Compound; Theory; ΔE vs. initial structure [eV]
Si: the Si(001) surface with 2 Ge, 1 Sb and 1 Si added, structure de8777; PBEsol; -1.22
HfO2: monoclinic HfO2 with 3 C, 1 F and 1 H added, and 3 O removed, in charge state +2, structure 98a513; PBEsol; 0.02